Simulation summary

Compound; Symmetry; Case; Theory; Remark; Result
adlayer of chd on Al/Ru-terminated RuAl(110); -; 1.01 nm² cell, chd: 1,3-cyclohexadiene; r2SCAN+rVV10//rev-vdW-DF2; "not checked against measurements; the slab's lower magnetic state isn't used"; "integral adsorption energy per adsorbate at 1.0 nm⁻² (negative if bound) -2.31 eV; integral adsorption energy per adsorbate at 2.0 nm⁻² (negative if bound) -2.39 eV; integral adsorption energy per adsorbate at 3.0 nm⁻² (negative if bound) -2.02 eV; integral adsorption energy per adsorbate at 3.9 nm⁻² (negative if bound) -1.57 eV"
Ir; Fm3̄m; atomic carbon adsorbed on the (111) surface, unreconstructed vicinal (332) surface, close-packed B-type steps (triangular microfacet), terrace width 12.5 Å, one C atom per 8.1 Å of step length; r2SCAN+rVV10 on rescaled PBEsol geometries; this method missed its lab check; "step-edge binding energy Eb (most favourable terrace site to most favourable step site, positive for attraction to the step) 0.13 eV; ΔE_step per unit step length (C, terrace → step) -16 meV/Å; log₁₀(θ_step/θ_terrace) for the most favorable step and terrace sites in the dilute Boltzmann limit at 25 °C 2.2; log₁₀(θ_step/θ_terrace) for the most favorable step and terrace sites in the dilute Boltzmann limit at 200 °C 1.4; log₁₀(θ_step/θ_terrace) for the most favorable step and terrace sites in the dilute Boltzmann limit at 400 °C 1.0"
adsorbate-free Ag(111) surface; -; ordered monolayer of the thiol C12H23F3S (R-SH → RS* + ½ H2, R = 12,12,12-trifluorododecyl), molecules packed at 4.63 per nm², 1 to a cell; rev-vdW-DF2; "this kind of calculation missed its lab check; without the metal adatoms that real thiolates bind"; height of the monolayer's topmost atom above that of the uncoated surface, excluding hydrogen atoms 15.6 Å
Ge at the Rh(111)/TiN(111) coincidence interface with Ti-terminated TiN; -; on the most open Rh position, 1 solute per 1.00 nm², 16:13 surface-cell ratio, 13.9° in-plane rotation, TiN under -0.4% and -0.4% strain; r2SCAN; "not checked against measurements; an idealized interface, with no sites tried inside the TiN"; segregation energy relative to a substitutional site in bulk Rh (negative = favorable segregation) 0.34 eV
GaN(0001) with three Cl for every four top Ga atoms; -; one impact of a neutral 15 eV Ar atom, impinging along the normal, 0.1 Å off the middle of the widest gap between top atoms, lateral distances 0.89 Å to Ga sitting 0.1 Å below the top and 0.96 Å to N sitting 0.7 Å below the top, 0 K slab, depths referenced to the host's top atom (positive below, negative above); r2SCAN molecular dynamics; one trajectory, not a mean; "instantaneous separation r between the projectile and its nearest neighbour at 1.3 fs 3.69 Å; instantaneous separation r between the projectile and its nearest neighbour at 8.9 fs 3.19 Å; instantaneous separation r between the projectile and its nearest neighbour at 16.6 fs 2.75 Å; instantaneous separation r between the projectile and its nearest neighbour at 24.7 fs 2.44 Å; instantaneous separation r between the projectile and its nearest neighbour at 33.5 fs 2.35 Å; instantaneous separation r between the projectile and its nearest neighbour at 43.6 fs 2.00 Å"
the gas-phase oxidative addition Rh(EtCp) + HI → RhH(EtCp)I; -; -; PW6B95-D3(BJ)//ωB97X-D3(BJ); the same calculation in ωB97M-V missed its lab check on transition metals' reaction enthalpies; enthalpy of reaction at 298 K -235.4 kJ/mol
clean (0001) face of Al₂O₃ in the alpha phase; -; "surface Al atom (bonded to 3 O, and to F of the adsorbate; 0.3 Å above the adsorbate-free surface's top heavy atom; one of 3 alike) beside intact adsorbed TiF4, surface coverage 0.73 nm⁻²"; r2SCAN+rVV10; partly dissociated, with a bond stretched by over 18%; "shortest Al-O bond distance 1.70 Å; maximum bond distance r_max(Al–O) 1.82 Å; Al(surface)-F(adsorbate) bond distance 1.75 Å"
amorphous In-Zn mixed oxide with a molar In-to-Zn ratio of 1:2; -; "O atom (bonded to 4 Zn; 3.91 Å from the defect) at interstitial H (charge -1; as a hydroxyl; nearest metals Zn at 2.2 Å, Zn at 2.2 Å, Zn at 2.6 Å, In at 2.7 Å and In at 2.9 Å)"; r2SCAN; "not checked against measurements; a learned potential made the glass; it may ionize in a larger cell; metals trap two of the electrons, and in HSE06 such forms are almost never as stable as charge +1; without the cell's charged background, about 0.2 eV higher per unit of positive charge; with the core hole its sign may differ"; "O 1s binding energy shift in the initial-state approximation, relative to the O mean in the pristine film -0.08 eV; change in the atom's initial-state O 1s binding energy on introducing the defect 0.12 eV"
hydroxylated (1̄11) surface of monoclinic ZrO₂ with 4.5 bridging OH groups per nm²; -; "surface O atom (bonded to H and Zr, and to Si of the adsorbate; 0.4 Å above the adsorbate-free surface's top heavy atom) beside intact adsorbed SiHCl3, surface coverage 0.75 nm⁻²"; PBEsol ΔSCF on r2SCAN+rVV10 geometries; "its lab check passed, but had no case like this; at best metastable, as a reacted form is lower; a bond of the surface opens"; "O 1s BE (vs. E_vac of the adsorbate-free surface, one-point calibration to experiment) 537.07 eV; O 1s CLS relative to the substrate component 2.24 eV"
Nb; Im3̄m; interstitial Cl, most favorable position, Cl 6-fold coordinated by Nb; r2SCAN; -; "Cl Bader charge -1.22 e; volume of the Cl atom's Bader basin 14.8 Å³"
gaseous MoFCl4; -; name: tetrachlorofluoromolybdenum; G0W0@ωB97X-D3(BJ)//ωB97X-D3(BJ); not checked against measurements; "ionization energy of occupied level 1, counted from the highest, degenerate levels grouped 9.8 eV; ionization energy of occupied level 2, counted from the highest, degenerate levels grouped 11.4 eV; ionization energy of occupied level 3, counted from the highest, degenerate levels grouped 11.6 eV; ionization energy of occupied level 4, counted from the highest, degenerate levels grouped 11.8 eV; ionization energy of occupied level 5, counted from the highest, degenerate levels grouped 12.0 eV; ionization energy of occupied level 6, counted from the highest, degenerate levels grouped 12.2 eV"
uncharged aqueous species [MoO(H₂PO₄)(OH)₂(H₂O)₂]; -; "distorted octahedral, doublet, ligand bound by 1 phosphoryl O, protonated at phosphoryl O ×2; ligand, in any protonation state: phosphate"; ωB97M-V/SMD//B3LYP-D4 with no outer waters; -; "net atomic charge of molybdenum from intrinsic atomic orbitals 1.81 e; H₂PO₄ ligand group charge from intrinsic atomic orbital analysis -0.73 e; average H2O ligand charge (IAO) 0.14 e; IAO group charge averaged over the hydroxide ligands -0.41 e; IAO-derived charge on the oxo (=O) ligand -0.54 e; IAO partial charge of the most positively charged hydrogen atom 0.449 e"
bare β-Ga2O3(010); -; ligand transfer O* + COF2 → O-COF* + F*, which hands F to a top Ga atom (originally bonded to 3 O), 1.37 nm² cell; ωB97M-V//r2SCAN+rVV10; "not checked against measurements; the surface is metastable, as it has a lower form"; "E_ads of the reactant prior to reaction (more negative = stronger binding) -0.85 eV; reaction energy from the separated reactants to the product -3.65 eV"
pristine RuO₂(110); -; ordered monolayer of the carboxylic acid C19H38O2 (R-COOH → RCOO* + H*, R = octadecyl, H* on a surface anion), molecules packed at 5.1 per nm², 2 to a cell; rev-vdW-DF2; "this kind of calculation missed its lab check; r2SCAN+rVV10's magnetism here may be an artefact; not every molecule is bonded to the surface; protons moved, so the layer isn't quite the equation's product; without spin, though the layer may be magnetic"; height of the monolayer's topmost atom above that of the uncoated surface, excluding hydrogen atoms 21.0 Å
W; Im3̄m; ordered alloy formed by replacing 1 out of every 16 W atoms with Al, neutral W₁₅Al supercell, space group Pm-3m, uniaxial tension along [100], transverse stresses relaxed; RPBE; -; "true tensile stress at 1% strain 3.45 GPa; true tensile stress at 2.5% strain 8.16 GPa; true tensile stress at 5% strain 14.7 GPa; true tensile stress at 7.5% strain 19.5 GPa; true tensile stress at 10% strain 22.1 GPa; true tensile stress at 12.5% strain 23.2 GPa"
Pbcn HfO₂ (010) slab in vacuum (6 cation layers); -; H₂O adsorbed on both surfaces at 2 per 25 Å² each, indexed to lattice parameters 4.9, 5.7 and 5.2 Å; one-shot HSE06 on r2SCAN+rVV10 orbitals and geometries; "not checked against measurements; it may have no barrier to the lower form; sensitive to the arrangement of H; only metastable"; change in ionization potential relative to the bare film (from the bulk VBM, averaged over both surfaces) -1.09 eV